Simulation summary

- SiC (space group F-43m), S on C's site at the Si core of the Lomer edge dislocation, Burgers vector 1/2⟨110⟩, line along ⟨110⟩, glide plane (001), core structure: 5/7 ring, one defect per 12.3 Å of line: HSE06 on r2SCAN geometries (remark: the same calculation in r2SCAN missed its lab check in Si; may be much too strong, as the cell's other dislocations add to the shear; the crystal between the cell's cores is strongly sheared) Eb to the dislocation (Eb > 0 attractive), EF − E_VBM = 0.34 eV 2.81 eV, Eb to the dislocation (Eb > 0 attractive), EF − E_VBM = 2.18 eV 3.09 eV
- Si(001)/SiO₂ interface, model 2, Si dangling bond (backed by three Si, a centre of the Pb family) with added H near the interface, 1.3 Å deep in Si, measured from interface 2: HSE06 (remark: one site in one model) net spin magnetic moment in charge state 0 0.00 μB
- amorphous GaZnO_x (Ga/Zn = 2/1), Ga atom (bonded to 5 O at 1.85 to 1.97 Å), non-defective cell, melt-quench realization 8: r2SCAN with semicore states (remark: such values missed their lab check; a learned potential made the glass) ⁷¹Ga quadrupole coupling C_Q (eQV_zz/h) -11.8 MHz
- SiH₃Cl* → SiH₃* + Cl* on the Si-terminated tetragonal MoSi₂(112) surface with 9.7 CO/nm² preadsorbed, surface cell area 1.24 nm²: harmonic transition-state theory on rev-vdW-DF2 (remark: this method missed its lab check on clean surfaces' barriers; the surface itself rearranges; the layer rearranges into a lower form than its reference; an adsorbed state may be short-lived; the layer has a lower arrangement that the search missed; counts from the reactant's rearranged layer; the top may be too high, as its layer is in a higher form than the reactant's; may include a further rebuilding of the surface; only an estimate, as no saddle converged) base-10 logarithm of the forward reaction rate constant in s⁻¹ at 200 °C -8.9, base-10 logarithm of the forward reaction rate constant in s⁻¹ at 300 °C -5.5, base-10 logarithm of the forward reaction rate constant in s⁻¹ at 400 °C -3.0
- solid Hg(SiMe3)2, molecular crystal, space group Ccce, 4 formula units per primitive cell: rev-vdW-DF2 average mercury–silicon bond length 2.528 Å, min. intermol. H-H dist. 2.26 Å, intermolecular d_min(C···H) 3.05 Å, intermolecular d_min(Si···H) 3.51 Å, min. intermol. Hg-Hg dist. 3.07 Å
- H at the Σ7 (111) twist grain boundary in fcc Cu, interstitial, 2.58 solute atoms per nm²: LAK + Landauer transport (remark: the same calculation in r2SCAN missed its lab check on pure metals' clean boundaries; the solute changed the boundary's structure; may not be converged) ΔγGB (specific resistance change from the clean GB) 0.024 fΩ m², areal resistance 0.128 fΩ m², average electron reflection coefficient 12.5 %, Landauer–Büttiker conductance per unit area 0.9755 ×10¹⁵ S/m²
- hydroxylated (101) face of α-cristobalite (SiO₂) bearing 4.9 Q³ silanols per nm², etch step (*NH)Si(CH3)3 + HF(g) + H2O(g) → *NH2 + H2O(g) + SiF(CH3)3(g) (HF breaking the last Si-N back bond, with H2O as the proton's relay), 1.63 nm² surface cell: HSE06-D3(BJ)//r2SCAN+rVV10 (remark: not checked against measurements) ΔE_rxn with reactants and products at infinite separation -0.36 eV, reaction energy ΔE at the most favourable site found (isolated reactants to isolated products) -0.55 eV, ΔE (separated reactants → adsorbed products) -1.56 eV
- wurtzite GaN, boron-oxygen pair (B_{Ga}–O_{N}), charge +1, Cs symmetry, local vibrational mode: the 2nd highest of 10: PBEsol at r2SCAN's lattice harmonic vibrational wavenumber 912 1/cm
- amorphous InZnO_x (In/Zn = 1/5), O atom (bonded to 1 In and 3 Zn; 3.89 Å from the defect) at interstitial H (charge -1; as H on metal; nearest metals Zn at 1.7 Å, Zn at 1.7 Å, Zn at 2.9 Å, Zn at 3.1 Å and Zn at 3.2 Å): r²SCAN (remark: not checked against measurements; a learned potential made the glass; usually not the lowest form at this charge; without the cell's charged background, about 0.2 eV higher per unit of positive charge; with the core hole its sign may differ) initial-state O 1s core-level binding energy shift relative to the O average in the defect-free film 0.59 eV, defect-induced initial-state shift in the O 1s binding energy of the same atom 0.14 eV
- amorphous 1:1:4 indium-gallium-zinc oxide, Ga atom (bonded to 4 O; 3.27 Å from the defect) at an O vacancy holding one H (charge -1; as H on metal; the missing O was bonded to 1 In, 1 Ga and 2 Zn; nearest metals Ga at 1.9 Å, Zn at 2.1 Å, In at 2.4 Å, Zn at 2.6 Å and In at 3.3 Å): LAK on r2SCAN geometries (remark: such values missed their lab check; a learned potential made the glass; it may ionize in a larger cell; metals trap two of the electrons, and in HSE06 such forms are almost never as stable as charge +1) ⁷¹Ga quadrupole coupling C_Q (eQV_zz/h) -13.6 MHz
- nickel adatom on gold (111): RPBE (remark: the same calculation in r2SCAN+rVV10 missed its lab check on barriers) lowest hopping diffusion barrier 0.111 eV, activation barrier for atomic exchange between the adatom and the surface layer 0.505 eV
- interstitial hydrogen near the interfaces of SiO₂ with the two polar faces of GaN, 1.8 Å into the amorphous SiO2 from interface 1, the Ga face, (0001), of GaN against SiO2, bonded to 1 O at charge +1, bonded to 1 Ga at charge -1: TASK (remark: one site in one model; shallow levels aren't counted) thermodynamically stable charge state for EF at the GaN valence band maximum 1 e, q(EF = E_CBM), GaN -1 e
- polar Pca2₁ ZrO₂ with cation-site fractions of 6.25% Mg and 6.25% W, zero external stress, single Zr₂₈Mg₂W₂O₆₄ SQS cell, concerted ferroelectric switching by O migration across the cation layers via Pbcm: r2SCAN+rVV10 volume per cation site (TS) 32.78 Å3, calculated band gap (at the transition state) 2.90 eV
- exchange reaction BBr₃(g) + SiCl(CH₃)₃(g) → BBr₂Cl(g) + SiBr(CH₃)₃(g): ωB97M-V//ωB97X-D3(BJ) (remark: not checked against measurements) ΔHr(T = 298 K) -8.1 kJ/mol, free enthalpy of reaction ΔrG at 100 °C and 1 bar -11.4 kJ/mol, free enthalpy of reaction ΔrG at 200 °C and 1 bar -12.3 kJ/mol, free enthalpy of reaction ΔrG at 300 °C and 1 bar -13.2 kJ/mol, free enthalpy of reaction ΔrG at 400 °C and 1 bar -14.1 kJ/mol
- Ta₂N (space group P-31m), C at a vacancy trap on the N sublattice, lowest-energy N site, C coordinated to 6 Ta: r²SCAN (remark: rough, from a coarse k-mesh) V_rel 1.1 Å3
- CH₂ on PF₃-precovered Rh(111) (3.0 PF₃/nm²), surface cell area 1.01 nm²: rev-vdW-DF2 shortest adsorbate-to-substrate C–Rh bond distance 2.01 Å, shortest adsorbate-to-substrate H–Rh bond distance 1.77 Å, longest C–H bond in the adsorbed species 1.23 Å
- gaseous AlMe2(dmae), name: (2-dimethylaminoethoxo)dimethylaluminium: G0W0@ωB97X-D3(BJ)//ωB97X-D3(BJ) (remark: not checked against measurements) EB of occupied level 20 (numbered from the HOMO, degenerate levels grouped) 24.2 eV, EB of occupied level 21 (numbered from the HOMO, degenerate levels grouped) 29.4 eV, EB of occupied level 22 (numbered from the HOMO, degenerate levels grouped) 30.2 eV
- the gas-phase dissociation Mo(CO)5(NMe3) → Mo(CO)4(NMe3) + CO: B2GP-PLYP-D3(BJ)//ωB97X-D3(BJ) (remark: not checked against measurements) bond strength (BDE, 0 K) 1.56 eV
- diamond cubic Si, bismuth-tellurium pair (Bi_{Si}–Te_{Si}), spin magnetic moments of 0 and 1 μB in charge states +3 and +2, respectively: DD-r2SCAN (remark: one charge is never the lowest (negative U); the pair isn't bound at some charges; such barriers missed their lab check, and real ones can be far lower) classical h⁺ capture barrier (CCD curve crossing, q_initial = +2) 0.01 eV, activation barrier for capture of a hole at charge +2, Marcus model 0.01 eV
- amorphous InGaO_x (In/Ga = 2/1), In atom (bonded to 5 O; 3.63 Å from the defect) at an O vacancy holding two H (charge +2; as one H on metal and a hydroxyl; the missing O was bonded to 1 In and 2 Ga; nearest metals Ga at 2.0 Å, Ga at 2.1 Å, In at 2.4 Å, In at 3.0 Å and Ga at 3.7 Å): r²SCAN (remark: such values missed their lab check, which had only other elements; a learned potential made the glass) C_Q (e²qQ/h) of ¹¹⁵In -165 MHz, quadrupolar asymmetry parameter ηQ 0.86
- gaseous ReO3Me, name: methyltrioxorhenium: binary-encounter-Bethe (BEB) theory on G0W0 levels//ωB97X-D3(BJ) (remark: not checked against measurements) total ionization cross section at an incident electron energy of 200 eV 9.99 Å², total ionization cross section at an incident electron energy of 500 eV 6.19 Å², total ionization cross section at an incident electron energy of 1000 eV 3.84 Å²
- intergranular diffusion of Si along the Σ5 (210)[001] symmetrical tilt boundary in fcc Ir: PBEsol (remark: the same calculation in r2SCAN missed its lab check) ΔE_sub of Si relative to the most stable Si state there 0.00 eV, energy of the Si_Ir–V_Ir pair relative to the most stable Si state there 1.37 eV, relative energy of the Si interstitial or interstitialcy, referenced to the most stable Si state there 0.46 eV
- dimerized Ge(100) (2×1) fully covered by SH/H pairs, one per dimer, with the SH groups in line along one side of the row, surface S atom (bonded to H and Ge, and to Zn of the adsorbate; 0.2 Å below the adsorbate-free surface's top heavy atom) beside the adsorbed product of the step S-H* + ZnEt2 → S-ZnEt* + C2H6, surface coverage 0.78 nm⁻²: r2SCAN on r2SCAN+rVV10 geometries (remark: the product may have lower forms) ground-state Bader charge of S -0.37 e, Bader charge on S in the core-hole state, including the charge of the hole -0.30 e
- Pt dopant at the coincidence-site-lattice interface between Cu(111) and two stacked graphene sheets, 0.66 nm² per solute atom, 12:13 coincidence of surface unit cells, 16.1° in-plane rotation, strain in graphene of -1.5% and -1.5%: RPBE+D4 (remark: the same calculation in r2SCAN missed its lab check; an idealized interface, with no sites tried inside the graphene) Rice–Wang ΔW_sep per solute atom (solute on the graphene fracture surface, < 0 if embrittling) 5.03 eV